| formula | system | functional | remark | result |
|---|---|---|---|---|
| neighbouring Mn_W + O_Se defect pair in a free-standing 2H-WSe₂ monolayer | - | r2SCAN+rVV10 | not checked against measurements | Eb for neutral defects (isolated defects minus complex) 0.03 eV |
| hexagonal BN | carbon replacing boron, net spin 0 μB at charge +1 and 1 μB at charge 0 | HSE06 + one-dimensional multiphonon theory | other routes probably dominate; such values missed their lab check badly, and real capture can be far faster | direct nonradiative multiphonon electron capture cross section at room temperature, initial charge state +1 2.1e-18 cm²; direct nonradiative multiphonon electron capture cross section at T = 150 K, initial charge state +1 3.9e-18 cm²; direct nonradiative multiphonon electron capture cross section at T = 450 K, initial charge state +1 1.6e-18 cm²; Cn (300 K, direct multiphonon capture, defect charge q = +1 before capture) 2.2e-11 cm³/s; Ea of the electron capture cross section around 300 K, defect initially in charge state +1 -0.02 eV |
| splitting of AlH(CH₃)* into AlH* and CH₃* on the Ni₂Al₃(101̄1) surface with aluminum as the outermost layer | - | rev-vdW-DF2 | this method missed its lab check | Ea from the adsorbed reactant 0.57 eV |
| bare Mo(110) surface | band of the antisymmetric C-H stretch of CH3 bonded to N (2 modes per cell) at the reacting site after the step SiMe3(NMe2) → SiMe3* + NMe2*, 1.1 nm² cell | PBEsol | such values missed their lab check in r2SCAN+rVV10; the product may have lower forms | intensity-weighted mean harmonic frequency 2942 cm^-1 |
| the gas-phase protolysis MoCp2Cl2 + HI → MoCpCl2I + CpH | - | PBE0-D3(BJ)//ωB97X-D3(BJ) | the same calculation in ωB97M-V missed its lab check on activation energies | enthalpy of the singlet transition state for step 1 of 2 relative to the separated reactants at 298 K 76.5 kJ mol⁻¹ |
| α-cristobalite SiO₂(101) surface with 4.9 single silanol groups/nm² | reaction O-H* + O-AlMe2* → (O)2AlMe* + CH4 (later ligand exchange; following O-H* + AlMe3 → O-AlMe2* + CH4; the grafted Al is bonded to one O and one OH of the surface), 1.63 nm² cell | HSE06-D3(BJ)//r2SCAN+rVV10 with a ωB97M-V cluster correction | not checked against measurements | ΔE_rxn (to separated products) -0.68 eV; reaction energy to the bound products, pre-desorption -0.90 eV; gaseous product desorption energy 0.21 eV |
| amorphous InGaZnO4 with 6.9 OH per nm² | etch step *Zn + *OH + HF(g) + NH3(g) → *Zn-F + H2O(g) + NH3(g) (HF turning OH into H2O, with NH3 as the proton's relay, with its F going to Zn), 1.16 nm² cell | rev-vdW-DF2//r2SCAN+rVV10 | not checked against measurements; a better way to the gas may need less; one patch of a glass that a learned potential made; the product is barely a minimum; the surface is metastable, as it has a lower form | ΔE_des for both gaseous products 1.89 eV |
| Pca2₁ Hf₀.₅Zr₀.₅O₂:N (3.12% anion-site substitution, 1.56% of O sites vacant for charge compensation) | (111) film at -2% biaxial strain, one quasi-random Hf16Zr16O61N2 cell, uniform polarization reversal with the polar and spacer layers swapping roles | r2SCAN+rVV10 | - | mean anion travel with respect to the cation sublattice 0.570 Å; path-averaged dynamical charge of the anion -2.00 e |
| In dangling bond (backed by two As and two O) with added OH near the interface of Al2O3 on In-terminated InAs(001) | 1.0 Å into the InAs from interface 1, the upper cation-terminated (001) face of InAs against Al2O3 | r²SCAN | one site in one model; shallow levels aren't counted; a lower structure may be missing; the passivant also bonds to other atoms | charge state stable throughout the band gap of InAs 0.00 e |
| aqueous oxidation of the Ge-Ge bond of GeH3-GeH3 (a cluster model of germanium) by peracetic acid | 3 further explicit waters, etchant at 1 mol/L, one-step oxidation | ωB97M-V/SMD//B3LYP-D4 | this method missed its lab check; B3LYP-D4 and ωB97M-V disagree, so the saddle may be misplaced; probably too high, as this functional overestimates saddles with a long O-O bond; ωB97M-V's barriers for Ge and SiGe are far above those from measured etch rates | continuum solvation contribution to ΔG‡ at 25 °C -12.1 kJ mol⁻¹; ZPE correction to the activation free energy at 25 °C -1.5 kJ mol⁻¹; ΔH‡_thermal (25 °C, excl. ZPE) 3.7 kJ mol⁻¹ |
| ZrO₂ in space group Pca2₁ (No. 29) | clamped to the polar phase's (101) plane at 0% biaxial strain, in its own lowest orientation | PBEsol | not checked against measurements | shortest pseudocubic lattice parameter 5.051 Å; intermediate axis length of the pseudocubic unit cell 5.070 Å; maximum pseudocubic lattice parameter 5.256 Å |
| oxygen vacancy in amorphous In–Nb–O (In:Nb = 5:1) | mean over sites, Fermi level at the conduction band minimum, against ½O2 | r²SCAN | a learned potential made the glass; not checked against measurements; single trapped electrons weren't searched, and may be lower in hybrids | formation energy in charge state +2 2.89 eV |